First-principles data

With r2SCAN, we obtain for rhombohedral Zr₂Pt₃Au₃ (R32) a mean imaginary part of the interband dielectric function from 800 to 2500 nm of 29.
With r2SCAN, we obtain for tetragonal ScMg₂Au₃ (P4/mmm) an interband contribution to ε2 at 3 eV of 9.0 and an interband contribution to ε2 at 5 eV of 3.7.